compound	space group	theory	result	measured
2H-lead(II) iodide	P-3m1, no. 164	r²SCAN+rVV10	crystal density 6.03 g cm⁻³; formation energy ΔEcp relative to the most competing phases -732 meV per atom; cohesive energy 2.74 eV per atom	density 6.2 g/cm³ (300 K), cohesive energy 140.5 kcal/mol, or 2.031 eV per atom (298 K)
ordered Sr0.5Ca0.5Cu	P63mc, no. 186	DFT-r2SCAN	crystal density 3.67 g cm⁻³; formation energy ΔEcp relative to the most competing phases 8 meV per atom; cohesive energy 3.00 eV per atom; DOS at EF 0.53 per eV per atom	-
titanite-type CaAlTaO5	-	DFT-r2SCAN	crystal density 5.41 g cm⁻³; formation energy ΔEcp relative to the most competing phases 6 meV per atom; cohesive energy 6.80 eV per atom	-
Li7 Pb1 Si2	R3m, no. 160	DFT-r2SCAN	crystal density 2.98 g cm⁻³; cohesive energy 2.58 eV per atom; DOS at EF 0.239 per eV per atom	-
Cu1 La2 Li1 O4	P4/mmm, no. 123	DFT-r2SCAN	crystal density 6.00 g cm⁻³; formation energy ΔEcp relative to the most competing phases 117 meV per atom; cohesive energy 5.76 eV per atom	-
ordered GeI1.5Cl0.5	P3m1, no. 156	r²SCAN+D4	crystal density 4.63 g cm⁻³; formation energy ΔEcp relative to the most competing phases 35 meV per atom	-
LiN3 (lithium azide)	C2/m, no. 12	DFT-r2SCAN	crystal density 1.76 g cm⁻³; formation energy ΔEcp relative to the most competing phases -5 meV per atom; cohesive energy 4.15 eV per atom; DOS at EF 0.28 per eV per atom	LiN3 (monoclinic, C2/m): density 1.83 g/cm³
Ga2 Nb1 Zn1	P4/mmm, no. 123	DFT-r2SCAN	crystal density 8.06 g cm⁻³; formation energy ΔEcp relative to the most competing phases 95 meV per atom; cohesive energy 3.63 eV per atom; DOS at EF 0.41 per eV per atom	-
PtAlGe	F-43m	DFT-PBEsol	crystal density 9.44 g cm⁻³; DOS at EF 0.34 per eV per atom	-
K2 Se2 Te1	Cmc21, no. 36	r²SCAN+rVV10	crystal density 3.86 g cm⁻³; formation energy ΔEcp relative to the most competing phases -47 meV per atom; cohesive energy 2.93 eV per atom	-
gamma-manganese(II) sulfide	-	DFT-r2SCAN	crystal density 3.38 g cm⁻³; formation energy ΔEcp relative to the most competing phases -96 meV per atom; cohesive energy 4.21 eV per atom	density 3.248 g/cm³ (wurtzite); MnS (Fm-3m): cohesive energy 185 kcal/mol (six-coordinate structure)
Li1 N3 Ti2	C2/m, no. 12	DFT-r2SCAN	crystal density 4.29 g cm⁻³; cohesive energy 5.81 eV per atom; DOS at EF 0.007 per eV per atom	-
Ba1 Ge2 Mg2 O7	Cmcm, no. 63	DFT-r2SCAN	crystal density 4.04 g cm⁻³; formation energy ΔEcp relative to the most competing phases 33 meV per atom; cohesive energy 5.27 eV per atom	-
Be2 P2 Zn1	P-3m1, no. 164	DFT-r2SCAN	crystal density 3.55 g cm⁻³; formation energy ΔEcp relative to the most competing phases 79 meV per atom; cohesive energy 3.40 eV per atom; DOS at EF 0.11 per eV per atom	-
KN3	P4/mmm	DFT-r2SCAN	crystal density 1.96 g cm⁻³; formation energy ΔEcp relative to the most competing phases 25 meV per atom; cohesive energy 3.97 eV per atom	KN3 (body-centred tetragonal, I4/mcm): density 2.04 g/cm³
Cu2 Na1 S4 V1	P-42m, no. 111	DFT-r2SCAN	crystal density 2.77 g cm⁻³; formation energy ΔEcp relative to the most competing phases 16 meV per atom; cohesive energy 4.05 eV per atom	-
Ge5 K2 Lu3 Zn5	P3m1, no. 156	DFT-r2SCAN	crystal density 6.44 g cm⁻³; formation energy ΔEcp relative to the most competing phases 23 meV per atom; cohesive energy 3.23 eV per atom; DOS at EF 0.33 per eV per atom	-
Ge1 Li2 Sr1	Pmmn, no. 59	DFT-HSE06	crystal density 3.14 g cm⁻³; formation energy ΔEcp relative to the most competing phases -37 meV per atom	-
ordered Mg0.5Cd0.5Pt	P4/mmm, no. 123	DFT-r2SCAN	crystal density 13.47 g cm⁻³; formation energy ΔEcp relative to the most competing phases 0 meV per atom; cohesive energy 4.19 eV per atom; DOS at EF 0.24 per eV per atom	-
Ca1 H8 La3	Pm-3m, no. 221	DFT-r2SCAN	crystal density 4.38 g cm⁻³; formation energy ΔEcp relative to the most competing phases 18 meV per atom; cohesive energy 3.42 eV per atom; DOS at EF 0.35 per eV per atom	-
K1 La1 O6 Zr2	Cm, no. 8	DFT-r2SCAN	crystal density 5.44 g cm⁻³; formation energy ΔEcp relative to the most competing phases 4 meV per atom; cohesive energy 6.79 eV per atom	-
Ag1 Cd3 Pd2 Ra3	P-62m, no. 189	DFT-r2SCAN	crystal density 8.30 g cm⁻³; cohesive energy 2.42 eV per atom; DOS at EF 0.496 per eV per atom	-
Ni2 O6 W1 Zn1	R3, no. 146	DFT-r2SCAN	crystal density 7.45 g cm⁻³; formation energy ΔEcp relative to the most competing phases 62 meV per atom; cohesive energy 5.27 eV per atom	-
Hf1 Ni1 Si3	Cmmm, no. 65	DFT-r2SCAN	crystal density 7.27 g cm⁻³; formation energy ΔEcp relative to the most competing phases 31 meV per atom; cohesive energy 5.54 eV per atom; DOS at EF 0.18 per eV per atom	-
GeSi2O6	P42/mnm	DFT-r2SCAN	crystal density 5.01 g cm⁻³; formation energy ΔEcp relative to the most competing phases 112 meV per atom; cohesive energy 5.87 eV per atom	-
ThMg2Sn2	P-3m1	r²SCAN+rVV10	crystal density 6.09 g cm⁻³; formation energy ΔEcp relative to the most competing phases 24 meV per atom; cohesive energy 3.81 eV per atom; DOS at EF 0.05 per eV per atom	-
NaBeSb	P63/mmc	DFT-r2SCAN	crystal density 3.68 g cm⁻³	density 3.71 g/cm³ (Ni2In type, directly measured density)
stannite CCdTS	-	DFT-r2SCAN	crystal density 4.76 g cm⁻³; formation energy ΔEcp relative to the most competing phases 6 meV per atom; cohesive energy 3.52 eV per atom	density 4.77 g/cm³ (tetragonal, X-ray density)
Al1 Bi2 Br1 Cl4 Se2	P-1, no. 2	r²SCAN+rVV10	crystal density 4.94 g cm⁻³; formation energy ΔEcp relative to the most competing phases -3 meV per atom; cohesive energy 3.28 eV per atom	-
As2 Cl2 O3 Zn1	Pnma, no. 62	r²SCAN+D4	crystal density 3.97 g cm⁻³; formation energy ΔEcp relative to the most competing phases 13 meV per atom	-
Br2 O1 Tl4	P21/m, no. 11	DFT-r2SCAN	crystal density 7.98 g cm⁻³; formation energy ΔEcp relative to the most competing phases 26 meV per atom; cohesive energy 2.80 eV per atom	-
B4 Nd1 Os4	P42/n, no. 86	r²SCAN+rVV10	crystal density 13.79 g cm⁻³; formation energy ΔEcp relative to the most competing phases -34 meV per atom; DOS at EF 0.71 per eV per atom	-